Formula  Space group  Functional  Intensity reflection coefficient at 450 nm [%]  Intensity reflection coefficient at 550 nm [%]  Intensity reflection coefficient at 633 nm [%]  Intensity reflection coefficient at 650 nm [%]
ZrTiMn  Imma  r²SCAN  49  58  56  56
TaGa  Cmcm  r²SCAN  47  50  52  52
Hf3TiN  Pm-3m  r²SCAN  43  45  51  54
VMnAs  P4/nmm  r²SCAN  47  48  51  52
ordered Ba$_{0.5}$Sr$_{0.5}$  Cmmm  r²SCAN  49  55  57  57
ScMgPt2  Fm-3m  r²SCAN  35  63  80  82
MgRh2Si  Fm-3m  r²SCAN  51  44  46  47
YScRuSi$_{2}$  I$\bar{4}$m2  r²SCAN  49  51  54  54
Zn$_{2}$Ga$_{4}$Al  R$\bar{3}$m  r²SCAN  91  92  92  92
La6PtSe3S2  C2/m  r2SCAN+rVV10  17  14  37  40
PaRu2Au  P4/mmm  r²SCAN  46  50  51  51
TiTaFeRu  P4mm  r²SCAN  53  55  57  56